Computed values

[r²SCAN+rVV10] MgVS2 (P4/mmm): ΔH_f = -1.44 eV/atom